DFT results

When an Y–Hf defect pair (Y_Al–Hf_Al) in α-aluminum(III) oxide (space group R-3c) (ground-state configuration in each charge state) is calculated with hybrid DFT (HSE06) (remark: the supercell may bias an open shell's anisotropy; not checked against measurements), the defect level E(+1/0) − E_v, hydrostatic strain with ΔV/V₀ = -1.5% is 6.548 eV, the defect level E(+1/0) − E_v, hydrostatic strain with ΔV/V₀ = +1.5% is 6.443 eV, the CTL (+1/0) referenced to the valence band edge, -2% in-plane biaxial strain on (001) is 6.565 eV, the CTL (+1/0) referenced to the valence band edge, +2% in-plane biaxial strain on (001) is 6.191 eV, the (+1/0) charge transition level above the VBM at -1% strain under uniaxial stress along [100], most favorable defect orientation is 6.506 eV and the (+1/0) charge transition level above the VBM at +1% strain under uniaxial stress along [100], most favorable defect orientation is 6.441 eV.